CuHg2AlSe4 (I-4, No. 82), Al_Cu center by HSE06 (remark: further charges may be stable) → double donor level (2+/1+) above E_v 0.86 eV, double donor level (2+/1+) below E_c 0.01 eV, donor level (1+/0) above E_v 0.87 eV, donor level (1+/0) below E_c 0.00 eV